In2MnSnTe4 [I-42m, no. 121]
functional: MACE-MPA-0 (machine-learned potential)
energy of formation: -0.20 eV/atom

SrZrCo4As4 [C2/m, no. 12], FM
functional: DFT-PBE
remark: doubtful: it includes the strain energy of another functional's geometry
energy of formation: -0.42 eV/atom

magnesium aluminum oxide [Imma, no. 74]
functional: PBE+D3(BJ)
remark: doubtful: it includes the strain energy of another functional's geometry
energy of formation: -2.97 eV/atom
expt.: MgAl2O4 (spinel, Fd-3m): formation enthalpy -549.5 kcal/mol (298.15 K, activity-corrected Al-Mg melt equilibrium)

RhCoNi2 [C2/m, no. 12]
functional: DFT-PBE
remark: doubtful: it includes the strain energy of another functional's geometry
energy of formation: 0.05 eV/atom